Computed values

r2SCAN+rVV10 predicts that Fm-3m Pt(111) on F-43m ZnTe(110), fit 2 (remark: this method failed a lab check: work of separation) has an ideal work of separation of 1.84 J/m^2.